DFT results

Q: What does transition-state theory on r2SCAN+rVV10 (no better than guessing on published processes) give for the initial uptake of tetrakis(dimethylamido)hafnium after the inhibitor diethyl sulfide (100 Pa; a layer with a one-molecule gap in each cell wherever it stays) on clean Ru(0001) compared with amorphous HfO2 with an OH density of 6.7 nm⁻² (precursor at 10 Pa) (remark: this method missed its lab check on sticking probabilities; first steps on ideal surfaces, not a film's selectivity; one patch of a glass that a learned potential made; the limits are for a further step that takes 1 s or no time; this approach missed its lab check on selectivity; uptake on Ru(0001) is rough)?
A: The lower limit of log10 of the uptake rate on Ru(0001) over that on HfO2 (150 °C) is -3.4, the lower limit of log10 of the uptake rate on Ru(0001) over that on HfO2 (250 °C) is -4.8, the lower limit of log10 of the uptake rate on Ru(0001) over that on HfO2 (350 °C) is -5.7, the upper limit of log10 of the uptake rate on Ru(0001) over that on HfO2 (150 °C) is -0.3, the upper limit of log10 of the uptake rate on Ru(0001) over that on HfO2 (250 °C) is -2.1 and the upper limit of log10 of the uptake rate on Ru(0001) over that on HfO2 (350 °C) is -3.4.